Simulation summary

We ran an index that was given by hand on Ge2As2S7 (Pna21) (gap: HSE06, wavelength: 193, period: 100, width: 30, height: 150) (remark: with an index that was given by hand) and found that its wire-grid polarizer extinction ratio at 193 nm is 38.5 dB, its transmission of the wire grid at 193 nm is 29 %, its refractive index n of the film at 193 nm is 2.10 and its extinction coefficient k of the film at 193 nm is 1.17. When Nd2Mn2O7 (#227) is calculated with r²SCAN+U, the volume per atom is 12 Å3/atom. When LiBiS2 (#227) is calculated with HSEsol, the calculated direct gap E_g^dir is 2.62 eV, the density is 5.59 g cm⁻³ and the signed distance to the hull of all other phases (positive above) is -4 meV/atom. We ran DFT (r2SCAN) on Al6WO12 (#148) and found that its K_0 is 82 GPa. We ran r²SCAN, of the electrons alone, at long wavelengths on As2O3 (#4) and found that its linear birefringence is 0.177 and its refractive index is 1.911. When As2O3 (arsenolite, Fd-3m) is measured, the refractive index is 1.748 (single crystal, at 671 nm). When As2O3 (claudetite, P21/c) is measured, the size of the birefringence is 0.14 (greatest minus least index). When HgSnS (P21/m) is calculated with r²SCAN+rVV10, the density is 7.08 g cm⁻³, the signed distance to the hull of all other phases (positive above) is 91 meV/atom, the cohesive energy is 2.66 eV/atom and the density of states at the Fermi level is 0.03 per eV per atom. We ran DFT (r2SCAN) on the ZnAl3As3Se (010) surface (#31) and found that its γ_surf is 0.5 J/m2. When ZnAl6Si2 (#12) is calculated with DFT (r2SCAN), the r2SCAN resistivity of a square wire of width 8 nm at 300 K is 14.7 micro-ohm cm. We ran r²SCAN+rVV10 on Ba2LaAg5Se6 (#12) and found that its K_0 is 51 GPa. When Lu3Mg2GaTi2O12 (#142) is calculated with DFT (r2SCAN), the density is 6.66 g cm⁻³, the signed distance to the hull of all other phases (positive above) is 24 meV/atom and the cohesive energy is 6.45 eV/atom. We ran r²SCAN, from the optical spectrum on Sc3Al17N17 (#156) and found that its conduction-electron plasma energy is 1.95 eV. When AgScSe2 (#164) is calculated with hybrid DFT (HSE06), the calculated direct gap E_g^dir is 2.21 eV.